compound & system & functional & remark & ⟨ICOHP⟩ of intact N–Ti back bonds before modification (lifted surface N bearing 3 added H) [eV] & avg. intact N-Ti back-bond ICOHP (after modification, lifted surface N bonded to 3 added H) [eV] \\
\hline
initially clean TiN(100) after adsorption of 16.8 H atoms per nm² & 0.71 nm² cell & r²SCAN+rVV10 & a rebuilt layer, which a real surface needn't reach; from a provisional projection & -3.38 & -2.80 \\